evGW0@r2SCAN predicts that ZrGeO4 [P4/nbm] (+2% biaxial strain in the (001) plane, other dimensions held) has a calculated direct gap Eg,dir of 5.446 eV. HSE06 hybrid DFT predicts that tetragonal K₄Mg₄As₂BiSb [No. 107] has a volume of 29.9 Å³ per atom.